First-principles data

When TiBaCs2S4 (space group P-3m1, no. 164) is calculated with PET-OMat-S (machine-learned potential), the elastic constant C44 is 16.84 GPa.